[transition-state theory on rev-vdW-DF2//r2SCAN+rVV10] amorphous HfO2 film surface with an areal OH density of 6.7/nm², reaction [C4H9S]* + MoCl5 → Cl* + [C4H9S]MoCl4 at a full inhibitor layer of butanethiol (bound by BuSH + OH* → C4H9S* + H2O; 3.3 per nm²), less one molecule per cell,, 1.19 nm² cell, gas at 10 Pa (remark: not checked against measurements; from a constrained structure, not a true saddle; in the adsorbed product the ligand only bridges to the surface; one patch of a glass that a learned potential made; the products lie above the transition state; with estimated vibrations): log10 of the net rate per site in s⁻¹, ignoring competing reactions (250 °C) = 4.1, log10 of the net rate per site in s⁻¹, ignoring competing reactions (400 °C) = 4.0, log10 of the net rate per site in s⁻¹, ignoring competing reactions (550 °C) = 3.5
[transition-state theory on r2SCAN+rVV10] bare Ru(0001) surface, reaction Ru(dmbd)(CO)3 → Ru(dmbd)(CO)2* + CO* (Ru(dmbd)(CO)3 = tricarbonyl(2,3-dimethylbutadiene)ruthenium), 1.01 nm² cell, gas at 10 Pa (remark: this method missed its lab check on sticking probabilities; an upper limit; no saddle was found): log10 of the net rate per site in s⁻¹, ignoring competing reactions (150 °C) = 4.2, log10 of the net rate per site in s⁻¹, ignoring competing reactions (250 °C) = 4.1, log10 of the net rate per site in s⁻¹, ignoring competing reactions (350 °C) = 4.1, log10 of the net rate per site in s⁻¹, ignoring competing reactions (450 °C) = 4.1
[transition-state theory on rev-vdW-DF2//r2SCAN+rVV10] methylated amorphous SiO2 with 2.8 Si-CH3/nm² and 1.4 OH/nm² (model of SiOCH), reaction O-[C4H12NSi]* + Ru(EtCp)2 → O-Ru(EtCp)* + [C4H12NSi]EtCp (Ru(EtCp)2 = bis(ethylcyclopentadienyl)ruthenium) at a full inhibitor layer of bis(dimethylamino)dimethylsilane (bound by SiMe2(NMe2)2 + H* → SiC4H12N* + C2H7N; 0.7 per nm²), 1.45 nm² cell, gas at 10 Pa (remark: not checked against measurements; a higher saddle may lie on the way; from a constrained structure, not a true saddle; one patch of a glass that a learned potential made; the slab may have a lower form; with estimated vibrations): log10 of the net rate per site in s⁻¹, ignoring competing reactions (150 °C) = -38.5, log10 of the net rate per site in s⁻¹, ignoring competing reactions (250 °C) = -31.4, log10 of the net rate per site in s⁻¹, ignoring competing reactions (350 °C) = -26.5
[transition-state theory on optB88-vdW//r2SCAN+rVV10] bare Co(0001), reaction AlMe2(OiPr) → AlCH3* + CH3* + C3H7O* (in which further bonds part too; AlMe2(OiPr) = isopropoxodimethylaluminium), 0.84 nm² cell, gas at 10 Pa (remark: r2SCAN+rVV10 missed its lab check on sticking probabilities; a higher saddle may lie on the way; a lower path may exist; other bonds change too; the product can fall back, so it assumes a further step that takes 1 s; with estimated vibrations): log10 of the net rate per site in s⁻¹, ignoring competing reactions (150 °C) = -1.1, log10 of the net rate per site in s⁻¹, ignoring competing reactions (250 °C) = -1.1, log10 of the net rate per site in s⁻¹, ignoring competing reactions (350 °C) = -2.0, log10 of the net rate per site in s⁻¹, ignoring competing reactions (450 °C) = -3.7
[transition-state theory on r2SCAN+rVV10] AlN(0001) with 75% of the surface Al atoms bearing NH2 and 25% bearing NH3, reaction N-H* + Ru(EtCp)2 → N-Ru(EtCp)* + EtCpH (Ru(EtCp)2 = bis(ethylcyclopentadienyl)ruthenium), 1.00 nm² cell, gas at 10 Pa (remark: this method missed its lab check on sticking probabilities; a lower path may exist; crowded by its periodic images; the polar slab has an unscreened field): log10 of the net rate per site in s⁻¹, ignoring competing reactions (150 °C) = -32.4, log10 of the net rate per site in s⁻¹, ignoring competing reactions (250 °C) = -26.3, log10 of the net rate per site in s⁻¹, ignoring competing reactions (350 °C) = -22.2, log10 of the net rate per site in s⁻¹, ignoring competing reactions (450 °C) = -19.1
[transition-state theory on optB88-vdW//r2SCAN+rVV10] bare Cu(111) surface, reaction HfCl4 → HfCl3* + Cl* at a full inhibitor layer of butylamine (bound by BuNH2 → C4H10N* + ½ H2; 6.1 per nm²), 1.48 nm² cell, gas at 10 Pa (remark: not checked against measurements; a product has no bond to the surface, and might desorb; an inhibitor lifts off the surface, over an unknown barrier; from a constrained structure, not a true saddle; includes a rearrangement of the surface; the inhibitors move aside, over an unknown barrier; the product can fall back, so it assumes a further step that takes 1 s; with estimated vibrations): log10 of the net rate per site in s⁻¹, ignoring competing reactions (150 °C) = -3.4, log10 of the net rate per site in s⁻¹, ignoring competing reactions (250 °C) = -3.5, log10 of the net rate per site in s⁻¹, ignoring competing reactions (350 °C) = -4.8
[transition-state theory on ωB97M-V//r2SCAN+rVV10] amorphous Al2O3 film surface with an areal OH density of 7.2/nm², reaction O-H* + HfCl4 → O-HfCl3* + HCl at a full inhibitor layer of bis(dimethylamino)dimethylsilane (bound by SiMe2(NMe2)2 + H* → SiC4H12N* + C2H7N; 1.8 per nm²), less one molecule per cell,, 1.11 nm² cell, gas at 10 Pa (remark: not checked against measurements; one patch of a glass that a learned potential made; the slab has a lower form; with estimated vibrations): log10 of the net rate per site in s⁻¹, ignoring competing reactions (150 °C) = 1.5, log10 of the net rate per site in s⁻¹, ignoring competing reactions (250 °C) = 3.6, log10 of the net rate per site in s⁻¹, ignoring competing reactions (350 °C) = 4.0
[transition-state theory on optB88-vdW//r2SCAN+rVV10] amorphous Si3N4 with 4.3 NH2 and 4.3 NH per nm², reaction RuO4 → RuO4* (in which the surface's Si-N bond parts) at a full inhibitor layer of 1,2,4-triazole (bound by triazole + NH2* → C2H2N3* + NH3; 3.4 per nm²), less one molecule per cell,, 1.16 nm² cell, gas at 10 Pa (remark: not checked against measurements; from a constrained structure, not a true saddle; its edge-sharing tetrahedra may be unusually reactive; one patch of a glass that a learned potential made; the final products' energy is unknown; the slab has a lower form; with estimated vibrations): log10 of the net rate per site in s⁻¹, ignoring competing reactions (150 °C) = -33.8, log10 of the net rate per site in s⁻¹, ignoring competing reactions (250 °C) = -27.2, log10 of the net rate per site in s⁻¹, ignoring competing reactions (350 °C) = -22.6